{"compound": "Ge2 O6 Zr1 (100) surface", "space_group": "#15", "system": "terminated by O over Ge, O and O, from the bulk band edges", "method": "HSE06", "ionization energy [eV]": 9.49}
{"compound": "VSe", "space_group": "P63/mmc", "system": "(11-20) surface, ending in Se over V", "method": "r2SCAN", "surface energy γ [J/m^2]": 1.11}
{"compound": "Rb2Mg5As4", "space_group": "Cmcm", "system": "V on Mg's site, site 8f at 0 0.36 0.61", "method": "HSE06", "charge-state transition level (0/+) referenced to the VBM [eV]": 0.81, "charge-state transition level (0/+) under the CBM [eV]": 1.29, "charge-state transition level (−/0) referenced to the VBM [eV]": 2.03, "charge-state transition level (−/0) under the CBM [eV]": 0.07}
{"compound": "Eu1 Si2 (001) surface", "space_group": "#141", "system": "terminated by half a layer of Eu over Si", "method": "r2SCAN", "atom-projected moment m of the Eu atoms closest to the surface [Bohr magnetons]": 6.85}
{"compound": "C40 CrSi2", "space_group": "P6222", "system": "(10-11) surface, ending in half a plane of Si over Si", "method": "r2SCAN", "averaged surface energy E_surf [J/m^2]": 2.33, "mean direction-averaged surface stress (tensile positive) [N/m]": 2.6}
{"compound": "Co2Si", "space_group": "Pnma", "system": "(100) surface, ending in Co over Co and Si", "method": "r2SCAN", "surface energy γ [J/m^2]": 2.34}
{"compound": "La1 N1 Ni1 P1 (101) surface", "space_group": "#129", "system": "terminated by La over Ni", "method": "r2SCAN", "vacuum work function [eV]": 2.04}
{"compound": "pyrite-type CdS2", "space_group": "#205", "system": "V_S", "method": "DD-RSH-CAM", "charge-state transition level (4−/0) referenced to the VBM [eV]": 1.78, "charge-state transition level (4−/0) under the CBM [eV]": 0.80}
{"compound": "Ca1 O8 P2 Sr2 (01-15) surface", "space_group": "#166", "system": "terminated by O over 2 O, from the bulk band edges", "method": "HSE06", "E_vac − E_CBM [eV]": 0.31}
{"compound": "Ir2 La3 Ni1 Zn3 (10-10) surface", "space_group": "#189", "system": "terminated by Ir over La and, on the other side, terminated by Zn over LaNiZn", "method": "r2SCAN", "averaged surface energy E_surf [J/m^2]": 0.99, "mean direction-averaged surface stress (tensile positive) [N/m]": 0.5}
{"compound": "Ga2 O4 Zn1 (001) surface", "space_group": "#74", "system": "terminated by half a layer of Ga2O4 over Ga", "method": "r2SCAN", "height of occupied surface states above the valence-band maximum (VBM) [eV]": 0.30, "average surface stress (fxx + fyy)/2 (positive in tension) [N/m]": 0.0}
{"compound": "O4 Sn1 V1 (110) surface", "space_group": "#65", "system": "terminated by O over V, from the bulk band edges", "method": "r2SCAN+U", "E_vac − E_CBM [eV]": 5.70}
{"compound": "β-Ga2O3", "space_group": "#12", "system": "Hf_Ga-S_O complex", "method": "HSE06", "remark": "Hf_Ga–S_O(+5) may not be converged; the host may rearrange around Hf_Ga–S_O(+5); S_O(+4) may not be converged; the host may rearrange around S_O(+4)", "pairing energy (energy cost of separating the pair) for Hf_Ga^{+} + S_O^{4+} -> (Hf_Ga–S_O)^{5+} [eV]": -1.62}
{"compound": "B1 La1 O5 Si1", "space_group": "#144", "system": "Mg_La", "method": "r2SCAN with HSE06 band edges", "remark": "further charges may be stable", "charge-state transition level (−/0) referenced to the VBM [eV]": 1.65, "charge-state transition level (−/0) under the CBM [eV]": 5.52}
{"compound": "LaPdAl4", "space_group": "Cmcm", "system": "(100) surface, ending in LaPdAl4 over LaPdAl4", "method": "r2SCAN", "vacuum work function [eV]": 3.96}
{"compound": "Al1 Cu1 Hg2 Se4", "space_group": "#82", "system": "(Cu_Hg + Hg_Cu) defect complex, charge: 0", "method": "r2SCAN+rVV10", "formation energy of a close antisite pair [eV]": 0.24}
{"compound": "CaAlF5", "space_group": "P21/c", "system": "(011) surface, ending in half a plane of F over F, from the bulk band edges", "method": "HSE06", "E_vac − E_CBM [eV]": 1.26}
{"compound": "I1 In1 Te1 (20-1) surface", "space_group": "#14", "system": "terminated by I over Te and In", "method": "r2SCAN+rVV10", "height of occupied surface states above the valence-band maximum (VBM) [eV]": 0.30, "average surface stress (fxx + fyy)/2 (positive in tension) [N/m]": 0.0}
{"compound": "4H-SiC", "space_group": "#186", "system": "N_C-V_C complex", "method": "HSE06", "total spin moment for q = +3 [Bohr magnetons]": 0, "total spin moment for q = +2 [Bohr magnetons]": 1, "total spin moment for q = +1 [Bohr magnetons]": 0, "total spin moment for q = 0 [Bohr magnetons]": 1, "total spin moment for q = -1 [Bohr magnetons]": 0}
{"compound": "Cd1 Mg2 Se3 (010) surface", "space_group": "#9", "system": "terminated by MgCdSe2 over Mg2Se2, from the bulk band edges", "method": "HSE06", "ionization energy [eV]": 6.79}
{"compound": "α-NiMoO4", "space_group": "C2/m", "system": "(001) surface, ending in 2 O over Ni, 2 O (out of 3 O) and 2 Mo, from the bulk band edges", "method": "HSE06", "E_vac − E_CBM [eV]": 4.10}
{"compound": "polar orthorhombic ZrO2", "system": "V_O^{0}, site 4a at 0.23 0.96 0.75, O-rich", "method": "r2SCAN", "ΔEf without atomic relaxation [eV]": 6.43, "total moment difference (final − initial) [Bohr magnetons]": 0.0}
{"compound": "cuprite Cu2O", "system": "N_i diffusion, q = +1, unpaired electrons: 2", "method": "r2SCAN", "three-dimensional migration energy [eV]": 1.11}
{"compound": "Se1 Te2 Zn3 (010) surface", "space_group": "#9", "system": "terminated by Zn over 2 Te, from the bulk band edges", "method": "r2SCAN+rVV10", "ionization energy [eV]": 5.47}